{"formula": "F⁻ + InHCl⁺ ion-pair channel of gas-phase InHFCl under electron impact", "xc": "PBE0-D3(BJ)//ωB97X-D3(BJ)", "remark": "not checked against measurements", "0 K thermochemical limit for the reaction [eV]": 8.81}
{"formula": "Ru", "sg": "Fm-3m", "case": "Sb on Ru's site at the coherent twin boundary on (111)", "xc": "r²SCAN", "remark": "this method missed its lab check; the reference site may not be converged", "Δγ per 1% of sites (dilute random solution estimate) [mJ/m²]": 21.8}
{"formula": "the gas-phase abstraction Ir(EtCp)(cod) + CH3 → Ir(cyclo[C(CHCH3)CHCHCHCH])(cod) + CH4", "case": "cod: 1,5-cyclooctadiene", "xc": "PW6B95-D3(BJ)//ωB97X-D3(BJ)", "remark": "the same calculation in ωB97M-V missed its lab check on transition metals' reaction enthalpies", "H(products) − H(reactants) at 298 K [kJ/mol]": -73.8}
{"formula": "Ti in place of one W atom 1.2 Å below the Si-terminated tetragonal WSi2(112) surface", "xc": "rev-vdW-DF2", "Ti height above the topmost atoms of the clean surface [Å]": -1.08, "displacement Δr of Ti from its nominal lattice site [Å]": 0.13, "shortest Ti–Si distance [Å]": 2.53, "q_Bader(Ti) [e]": 1.09, "max. host atom displacement [Å]": 0.21}
{"formula": "Hf0.5Zr0.5O2:Ga (6.25 cat%) in the monoclinic P21/c phase with compensating V_O on 1.56% of sites", "case": "relaxed lattice parameters and positions (zero stress), one Hf15Zr15Ga2O63 SQS, no configurational averaging", "xc": "HSE06 on r²SCAN+rVV10 geometries", "remark": "not checked against measurements", "theoretical band-gap energy (counting any defect levels) [eV]": 5.35}
{"formula": "3C-gallium phosphide", "case": "Mg interstitial", "xc": "r²SCAN", "closest magnesium–phosphorus distance, charge state 0 [Å]": 2.41}
{"formula": "wurtzite AlN in which Be replaces 4.17% of the cations and O replaces 4.17% of the anions", "case": "relaxed lattice parameters and positions (zero stress), one Al46Be2N46O2 SQS, no configurational averaging", "xc": "r²SCAN+rVV10", "mean Z*⊥(O), perpendicular to c [e]": -2.20, "mean BEC of O along c [e]": -2.45}
{"formula": "α-cristobalite SiO2(101) with 4.9 single silanols per nm²", "case": "C atom (in a molecule with no bond to the surface; bonded to 2 C and N) of intact adsorbed aniline, coverage 0.61 per nm²", "xc": "PBEsol ΔSCF on r²SCAN+rVV10 geometries", "remark": "not checked against measurements", "C 1s core-level shift relative to C bonded to N and 2 C in gas-phase aniline [eV]": 0.17}
{"formula": "wurtzite AlN", "sg": "P63mc", "case": "B on Al's site, charge +1, spin 1/2, about Cs symmetry, nucleus: Al with 4 N at 1.86 to 1.88 Å, 1.88 Å from the atom with the most spin, mean of 2 alike", "xc": "PBEsol on HSE06 geometries", "remark": "the sign means little, as η is near 1", "aluminum-27 nuclear quadrupole coupling eQV_zz/h [MHz]": -3.21}
{"formula": "bare TiSi2 (001) substrate (C54 phase)", "case": "C atom (in C3H9Pt; bonded to 3 H and Pt, and to Ti of the surface; one of 2 alike) of reacted Pt(MeCp)Me3 (split into C3H9Pt (on Si and Ti) and C6H7 (on Ti)), at a coverage of 0.64/nm²", "xc": "RPBE ΔSCF on r²SCAN+rVV10 geometries", "remark": "its lab check passed, but had no case like this; the thin slab distorts; the surface is metastable, as it has a lower form; other products may be lower", "binding energy Eb of the carbon 1s level with respect to the Fermi energy after calibration to one experimental line [eV]": 284.37}
{"formula": "gaseous PdCp(NH2)", "case": "name: amido(cyclopentadienyl)palladium", "xc": "binary-encounter-Bethe (BEB) theory on Hartree-Fock orbitals with an ωB97M-V threshold", "remark": "not checked against measurements; Hartree-Fock's electronic state may differ from DFT's", "total cross section for ionization by electron impact at 8 eV [Å²]": 0.0890, "total cross section for ionization by electron impact at 10 eV [Å²]": 0.736, "total cross section for ionization by electron impact at 12 eV [Å²]": 1.67, "total cross section for ionization by electron impact at 15 eV [Å²]": 3.40, "total cross section for ionization by electron impact at 20 eV [Å²]": 7.09, "total cross section for ionization by electron impact at 30 eV [Å²]": 12.6}
{"formula": "gaseous MoO2(NMe2)", "case": "name: (dimethylamido)dioxomolybdenum", "xc": "ωB97M-V without VV10//ωB97X-D3(BJ)", "magnitude of the dipole moment [D]": 5.39}
{"formula": "amorphous InGaZnO4 with a low mass density of 5.24 g cm⁻³", "case": "Ga atom (bonded to 4 O at 1.81 to 1.90 Å), pristine, quenched model 6", "xc": "r²SCAN with semicore states", "remark": "such values missed their lab check; a learned potential made the glass", "nuclear quadrupole coupling constant C_Q of ⁷¹Ga [MHz]": -16.7}
{"formula": "amorphous In-Ga-Zn-O (In:Ga:Zn = 1:1:2)", "case": "O atom (bonded to 2 In, 1 Ga and 1 Zn; 3.72 Å from the defect) at an O vacancy (charge 0; the missing O was bonded to 1 In, 1 Ga and 2 Zn; nearest metals Zn at 1.8 Å, Ga at 2.1 Å, In at 2.5 Å, Zn at 2.6 Å and Zn at 2.9 Å)", "xc": "r²SCAN", "remark": "such values missed their lab check; a learned potential made the glass; the sign means little, as η is near 1", "¹⁷O QCC (C_Q) [MHz]": -2.61, "η (EFG)": 0.95}
{"formula": "amorphous silicon nitride with 20 at.% incorporated H (SiN:H, simulated as Si44N62H26)", "case": "one Kr atom, energetically preferred site in one glass model, centered 2.15 Å from the nearest atom of the unperturbed network, closest approach Kr–H at 2.34 Å, guest at rest", "xc": "r²SCAN+rVV10", "remark": "the glass is a bond-switching model", "q_Bader(Kr) [e]": 0.00, "largest atomic displacement u_max (glass atoms only) [Å]": 0.37, "energy cost of deforming the glass [eV]": 0.27}
{"formula": "Si_W defect in a free-standing 2H-WSe2 monolayer", "xc": "HSE06", "remark": "a lower bound, as the guest's own compounds aren't counted; not checked against measurements", "formation energy in charge state 0, W-rich conditions, with Si in equilibrium with diamond-structure Si [eV]": 3.76, "formation energy in charge state 0, Se-rich conditions, with Si in equilibrium with diamond-structure Si [eV]": 1.82}
{"formula": "amorphous silicon oxycarbide with 9% C and no H (modelled as Si42C10O64)", "case": "reaction Si-C + H2O → Si-OH + H-C of one molecule with one Si-C bond, at one 2.05 Å bond picked for a low transition state, with the attacked Si bonded to 2 O and 2 C, and the leaving C to 4 Si at angles of 100°, 101° and 113° to the bond, at the transition state", "xc": "r²SCAN+rVV10", "remark": "the glass is a bond-switching model", "Bader atomic charge Q of the attacked silicon centre [e]": 3.04, "net Bader charge on the departing C [e]": -2.67, "partial charge (Bader) on the molecule's O [e]": -1.40, "atoms-in-molecules (AIM) net charge of the transferred hydrogen [e]": 0.64}
{"formula": "the aqueous equilibrium [Fe(C2H3O2)(H2O)5]²⁺ + C2H3O2⁻ ⇌ [Fe(C2H3O2)2(H2O)4]⁺ + H2O", "case": "ligand, in any protonation state: acetate", "xc": "ωB97M-V/SMD//B3LYP-D4 with 12 explicit outer waters", "remark": "this method missed its lab check; the method's mean absolute error on like measurements is 1.8 log units", "log10 K_assoc at T = 25 °C": 4.0, "standard molar Gibbs energy of reaction at 25 °C [kJ/mol]": -23.0}
{"formula": "CuNbTe2", "sg": "No. 11", "case": "geometry optimized at the r²SCAN level, axis convention b < a < c", "xc": "r²SCAN + Boltzmann transport with a constant mean free path", "remark": "this method missed its lab check; the bands' parts of the mean Hall coefficient nearly cancel, so unequal scattering could change even its sign; so anisotropic that a polycrystal's value can lie far from the mean", "ordinary RH at 295 K (low-field limit, directional average, negative if electron-like) [×10⁻¹⁰ m³/C]": 2.50}
{"formula": "gas-phase reaction BH2Br → BHBr + H", "xc": "a collision-limit estimate on PBE0-D3(BJ)", "remark": "not checked against measurements", "log₁₀ of the upper-bound high-pressure-limit rate coefficient in s⁻¹ at 200 °C": -29.3, "log₁₀ of the upper-bound high-pressure-limit rate coefficient in s⁻¹ at 300 °C": -21.2, "log₁₀ of the upper-bound high-pressure-limit rate coefficient in s⁻¹ at 400 °C": -15.5}
{"formula": "Al(N(CH3)2)F(ads) on NiAl(110) (Al/Ni-terminated)", "xc": "RPBE//rev-vdW-DF2", "remark": "the same calculation in rev-vdW-DF2 missed its lab check", "formation energy (reference states: Al(s), CH4(g), NH3(g), HF(g), H2(g)) [eV]": -0.15}
{"formula": "gaseous CF2=CFCH=CH2", "case": "name: 1,1,2-trifluoro-1,3-butadiene", "xc": "r²SCAN-D4//ωB97X-D3(BJ)", "adiabatic ionization potential [eV]": 8.53}
{"formula": "H-terminated Si(001)-(2×1)", "case": "reaction H* + H* → H2(g) (recombinative desorption) with one atom from each of two neighbouring top atoms that aren't dimerised (SiH-H and SiH-H), surface cell area 2.36 nm²", "xc": "ωB97M-V//r²SCAN+rVV10 with a CCSD(T) cluster correction", "remark": "not checked against measurements", "reaction energy with products at infinite separation [eV]": 0.27, "reaction energy with products still adsorbed [eV]": 0.22, "energy needed to release the adsorbed product into the gas phase [eV]": 0.05}
{"formula": "third transition state in the aqueous cleavage of the Si-O bond of Si(OH)2F-OSiH3 (a cluster model of SiO2) by water (helped by H2PO4⁻)", "case": "3 further explicit waters, etchant at 1 mol/L, associative path; at this point: Si-O breaks and H transfer", "xc": "ωB97M-V/SMD//B3LYP-D4", "Si-O WBO (bond to leaving group)": 0.20, "IAO partial charge of the central Si [e]": 1.95, "IAO charge q(O) of the leaving atom [e]": -0.89}
{"formula": "pristine Cu(111)", "case": "reaction Zr(NMe2)4 → Zr(NMe2)3* + NMe2* (Zr(NMe2)4 = tetrakis(dimethylamido)zirconium), A = 0.88 nm², P = 10 Pa", "xc": "transition-state theory on rev-vdW-DF2//r²SCAN+rVV10", "remark": "this method missed its lab check on sticking probabilities; crowded by its periodic images", "log10(k/s⁻¹) from the adsorbed state at 250 °C": 7.1}
{"formula": "a free-standing (101) film of 5 cation layers cut from tetragonal (P42/nmc) HfO2", "case": "indexed on a 3.6 × 3.6 × 5.2 Å cell, with 2 × (O replaced by NH) on each face per 45 Å² cell", "xc": "PBEsol on r²SCAN+rVV10 geometries", "remark": "not checked against measurements", "ΔE_bulk of the parent phase relative to the m-phase (P21/c) [meV per cation]": 134.8}
{"formula": "unsupported 5-cation-layer (111) slab cleaved from ferroelectric o-ZrO2 (Pca21)", "case": "polar axis [001], adsorbed species: NH2⁻ (positive face) and H⁺ (negative face), 1 each per 46 Å²", "xc": "r²SCAN+rVV10", "remark": "not checked against measurements", "⟨q_Bader⟩ of cations in cation layer 1 (numbered from the surface that P points to) [e]": 2.64, "⟨q_Bader⟩ of cations in cation layer 2 (numbered from the surface that P points to) [e]": 2.68, "⟨q_Bader⟩ of cations in cation layer 3 (numbered from the surface that P points to) [e]": 2.68, "⟨q_Bader⟩ of cations in cation layer 4 (numbered from the surface that P points to) [e]": 2.69, "⟨q_Bader⟩ of cations in cation layer 5 (numbered from the surface that P points to) [e]": 2.65}
{"formula": "the aqueous equilibrium [Ti(OH)4(H2O)2] + C6H5NO2 ⇌ [Ti(C6H4NO2)(OH)3(H2O)] + 2 H2O", "case": "ligand, in any protonation state: picolinate", "xc": "ωB97M-V/SMD//B3LYP-D4 with 12 explicit outer waters", "remark": "not checked against measurements, and ωB97M-V/SMD's mean absolute error on binding constants is 1.8 log units", "decadic logarithm of Keq at 25 °C": 10.6, "standard molar Gibbs energy of reaction at 25 °C [kJ/mol]": -60.7}
{"formula": "tungsten carbide", "sg": "No. 187", "case": "free-standing (11-20) slab, 0.73 nm thick,, 5-atomic-layer film with current flowing along [1-100] at 300 K", "xc": "RPBE on rescaled r²SCAN geometries", "remark": "not checked against measurements; functionals differ widely on its moments", "G_ball/W (ΔEF = -0.2 eV) [G₀/nm]": 3.13, "G_ball/W (ΔEF = -0.1 eV) [G₀/nm]": 2.63, "G_ball/W (ΔEF = +0.1 eV) [G₀/nm]": 3.54, "G_ball/W (ΔEF = +0.2 eV) [G₀/nm]": 4.04}
{"formula": "zircon-type ZrSiO4", "case": "substitutional Cl on the O site", "xc": "r²SCAN with HSE06 band edges", "remark": "this method missed its lab check", "q_max (stable charge states) [e]": 1, "lowest charge state that is stable [e]": -1}
{"formula": "Al7BN8", "sg": "No. 8", "case": "substitutional Zr on the Al site, ordered alloy, Wyckoff position 4b, coordinated by 4 N at an average distance of 1.90 Å", "xc": "HSE06", "remark": "this method missed its lab check on levels", "photoluminescence linewidth at 300 K for recombination of a valence-band hole with the defect in charge state 0 [eV]": 0.70}
{"formula": "the reaction Co(CH3NC(CH3)NCH2)(Me-amd)* → Co(Me-amd)* + CH3NC(CH3)NCH2* on Co/Si-terminated CoSi(100)", "case": "Me-amd: N,N'-dimethylacetamidinate", "xc": "RPBE//rev-vdW-DF2", "remark": "no saddle, and the path may rise further", "activation energy along the proposed path, from the adsorbed reactant [eV]": 0.17}